Computed values

Compound  Symmetry  System  Method  Remark  Formation energy from the elements [eV atom⁻¹]  expt.
WMoS2Te2  P-6m2  -  rev-vdW-DF2  -  -0.47  -
BiNbS2Se2  Pm  two-dimensional (2D) nanosheet, 1 layer  PET-OMat-S+D3(BJ) (machine-learned potential)  -  -0.48  -
VMoWNbO8  Pmmm  -  PBE  doubtful: it includes the strain energy of another functional's geometry  -2.11  -
IrCoGeSi  P2_1  -  MACE-MPA-0 (machine-learned potential)  -  -0.39  -
HfPtGe2  Pmn21  -  PBEsol  doubtful: it includes the strain energy of another functional's geometry  -0.53  -
SrGa2In2  Imm2  -  PET-OMat-S (machine-learned potential)  -  -0.33  -
Mg2Zn3CdO6  Cm  -  LDA  -  -2.05  -
Al2Cu  P2/m  -  PET-OMat-S (machine-learned potential)  -  -0.08  Al2Cu (I4/mcm): formation enthalpy = -9.75 kcal/mol (298 K)
In2Al3As2P3  Cm  -  PBEsol  -  -0.38  -
Cd2Mg2S3Te  Pm  -  PBEsol  -  -0.88  -
In4GaSb5  R3m  -  MACE-MPA-0 (machine-learned potential)  -  -0.12  -
Hf2TiS3Se3  P3m1  -  r2SCAN  doubtful: it includes the strain energy of another functional's geometry  -1.57  -
Si2CO2  I-4m2  two-dimensional (2D) nanosheet, 1 layer  PBE+D3(BJ)  -  -1.54  -
Ti6MoWC2N2  C2  -  r2SCAN  -  -0.92  -
In6Te3Se2S  Cm  -  PET-OMat-S+D3(BJ) (machine-learned potential)  -  -0.38  -
zincblende InSb  F-43m  -  SevenNet-l3i5 (machine-learned potential)  -  -0.11  formation enthalpy = -30.5 kJ/mol, or -0.158 eV/atom (zincblende, 300 K)